Computed values

According to r2SCAN+rVV10, Ti2YKTe6 in P-31m has an E_f of -1.07 eV atom⁻¹.

According to r2SCAN+rVV10, Cs2P4Se11 in C2 has an E_f of -0.41 eV atom⁻¹.

According to GGA-PBE, Y2OS2 in P21/c has an E_f of -2.65 eV atom⁻¹.

According to r2SCAN+U, MgV2O6 in I4/mmm (no spin) has an E_f of -2.49 eV atom⁻¹. Experiment gives MgV2O6 (C2/m) a formation enthalpy of -2208.3 kJ/mol (298 K).